DD-PBE0 on HSE06 geometries run on AlN, V_Al–S_N center, charge +1, spin 3/2, about Cs symmetry, nucleus: Al with 4 N at 1.88 to 1.89 Å, 1.88 Å from the atom with the most spin, mean of 2 alike, the lower in isotropic coupling's size of 2 such (remark: the ground state is unsure; the isotropic part lacks core polarization) finished: isotropic ²⁷Al hyperfine coupling a = -9.33 MHz, axial ²⁷Al hyperfine coupling b (A∥ = a + 2b) = 0.31 MHz
DD-PBE0 on HSE06 geometries run on theta-Al₂O₃, V_O–Si_Al center, charge 0, spin 1/2, on the Al site with 4 O at a mean 1.77 Å and the O site with 3 Al at a mean 1.79 Å, about C1 symmetry, nucleus: Al with 5 O at 1.87 to 2.04 Å, with the most spin (remark: the isotropic part lacks core polarization) finished: isotropic ²⁷Al hyperfine coupling a = 540 MHz, axial ²⁷Al hyperfine coupling b (A∥ = a + 2b) = 23.4 MHz